Formula & Symmetry & System & Functional & Remark & Result \\
\hline
trigonal Te & P3₁21 & interstitial Cr (Crᵢ) & DD-RSH-CAM & - & distance from the Cr atom to its nearest neighbour, Te (charge +2) 2.76 Å; distance from the Cr atom to its nearest neighbour, Te (charge +1) 2.80 Å \\
Cr_Mo with an adjacent Te vacancy in freestanding single-layer 2H-MoTe₂ & - & - & HSE06 & such sites, shapes and spins missed their lab check & distance from the Cr atom to its nearest neighbour, Te (charge +1) 2.62 Å; Bader charge of the Cr atom (charge +1) 0.84 e; distance from the Cr atom to its nearest neighbour, Te (charge 0) 2.62 Å; Bader charge of the Cr atom (charge 0) 0.85 e; distance from the Cr atom to its nearest neighbour, Te (charge -1) 2.63 Å; Bader charge of the Cr atom (charge -1) 0.84 e \\